We ran r²SCAN+rVV10 on Sn3O4 (P21/c) (+1.5% biaxial strain in the (100) plane) and found that its average volume per atom is 16.5 Å^3/atom.

We ran TM on AlGaCo (P4<sub>2</sub>/mmc) (+3% uniaxial strain along [001]) and found that its density of states within about 0.2 eV of the Fermi energy is 0.528 states/eV per atom, its E(ε) − E(0) is 12.11 meV atom⁻¹ and its tension-positive uniaxial stress is 8.206 GPa.

When Ga<sub>12</sub>Hf (Fm-3m) is calculated with HSE (remark: doubtful: it includes the strain energy of another functional's geometry), the formation energy is 0.36 eV per atom.

When M-fergusonite NbLuO<sub>4</sub> (+1.5% biaxial strain in the (001) plane) is calculated with MACE-MPA-0 (machine-learned potential), the E(ε) − E(0) is 3.265 meV atom⁻¹ and the average in-plane stress (tensile positive) is 2.670 GPa.

We ran r²SCAN on Cu<sub>5</sub>Pt (C2/m) and found that its formation energy is -0.08 eV per atom.

We ran EAM (force field) on Ni4Ag3 (I4/mmm) and found that its Voigt–Reuss–Hill shear modulus is 35.20 GPa, its modulus of elasticity (Hill average) is 95.67 GPa, its c<sub>11</sub> is 157.9 GPa, its c<sub>12</sub> is 69.73 GPa, its c<sub>13</sub> is 107.6 GPa and its c<sub>33</sub> is 137.3 GPa.

We ran MACE-MPA-0 (machine-learned potential) on Ru<sub>9</sub>CrV<sub>2</sub> (P4/mmm) and found that its lowest q = 0 optical phonon frequency ν<sub>opt</sub> (minus sign if imaginary) is 90.62 cm⁻¹.

When Pb2Zn5S4Se3 (R3m) is calculated with HSE, the calculated lowest direct band-gap energy E<sub>dir</sub> is 1.732 eV.